DFT results

Task: estimate the r²SCAN+rVV10 result for one Bi atom on free-standing monolayer h-BN with a six-atom hole (one ring) (where it lands, in a periodic sheet of 66 atoms).
Answer: HOMO energy relative to the vacuum level on the atom's side -5.03 eV and E_LUMO − E_vac (atom side) -3.57 eV

Q: What does RPBE//rev-vdW-DF2 give for the TiSi2(111) surface reaction SiH2Cl2* → SiHCl2* + H* (C54 structure, Si-terminated slab, 10.3 at./nm² of preadsorbed Cl) (slab area 1.36 × 10⁻¹⁴ cm² per cell) (remark: the layer has a lower arrangement that the search missed; the surface itself rearranges; counts from the reactant's rearranged layer; the top may be too high, as its layer is in a higher form than the reactant's; may include a further rebuilding of the surface)?
A: The transition-state energy relative to the gas-phase reactant is 2.55 eV.

Q: What does HSE06 on r²SCAN geometries give for an O atom (neighbours In at 2.08 Å (which has 5 O), In at 2.21 Å (6 O), In at 2.28 Å (6 O), In at 2.61 Å (5 O); 3.07 Å from the defect) at an O vacancy holding one H (charge +1; as H on metal; the missing O was bonded to 3 In; nearest metals In at 2.1 Å, In at 2.3 Å, In at 2.5 Å, In at 3.1 Å and In at 3.2 Å) in non-crystalline In-Zn oxide of metal composition In:Zn = 5:1 (remark: such values missed their lab check; a learned potential made the glass)?
A: The NQCC C_Q for ¹⁷O is -1.76 MHz and the asymmetry parameter η of the electric field gradient tensor is 0.72.

Q: What does ωB97M-V/SMD//B3LYP-D4 with 12 explicit outer waters give for [Pd(NH3)2(H2O)2]²⁺ in aqueous solution (singlet with a square-planar ligand arrangement)?
A: The total IAO charge on the outer water molecules is 0.42 e.

Q: What does r2SCAN give for an O atom (bonded to 2 In and 1 Ga at 1.85 to 2.15 Å) (the lower in coupling of 2 such) in non-crystalline In-Ga oxide of metal composition In:Ga = 1:1 (quenched sample no. 4, free of defects) (remark: such values missed their lab check; a learned potential made the glass)?
A: The NQCC C_Q for ¹⁷O is 3.83 MHz and the asymmetry parameter η of the electric field gradient tensor is 0.08.

Task: estimate the r²SCAN+rVV10 result for the reaction Si-CH3 + HCl → Si-Cl + CH4 of one molecule with one Si-CH3 bond in low-k organosilicate glass (SiCOH) with a 1:3 CH3:Si ratio (Si30C10O55H30 supercell) (reactant complex at a single typical site: bond length 1.84 Å, Si under attack with 3 O and 1 C neighbors, departing C with 3 H and 1 Si neighbors at 107°, 113° and 114° to the bond) (remark: the glass is a bond-switching model).
Answer: Bader charge on Si at the site of attack 3.15 e, net Bader charge on the departing C -0.77 e, AIM charge on the chlorine atom from the reactant molecule -0.34 e and Bader charge on the transferred H atom 0.33 e

Task: estimate the r²SCAN+rVV10 result for the reaction [C4H9S]* + Ru(EtCp)2 → EtCp* + [C4H9S]Ru(EtCp) (Ru(EtCp)2 = bis(ethylcyclopentadienyl)ruthenium) at a full inhibitor layer of butanethiol (bound by BuSH + OH* → C4H9S* + H2O; 5.2 per nm²) on non-crystalline InGaZnO4 with 6.9 surface OH groups per square nanometer (1.16 nm² of surface per supercell) (remark: not checked against measurements; from a constrained structure, not a true saddle; one patch of a glass that a learned potential made; the slab has a lower form).
Answer: transition-state energy relative to the separated reactants 2.78 eV and activation energy Ea referenced to the adsorbed state 3.48 eV

Task: estimate the B3LYP-D4/C-PCM with no outer waters result for [Ga(C2H6O7P2)(H2O)4]⁺ dissolved in water (octahedral, singlet, ligand bound by 2 phosphoryl O, protonated at alcohol O and phosphoryl O ×2; ligand, in any protonation state: 1-hydroxyethane-1,1-diphosphonate).
Answer: oxygen–hydrogen bond length for the most positive hydrogen 0.973 Å, ZPE correction 550.1 kJ/mol and coordination number of Ga 6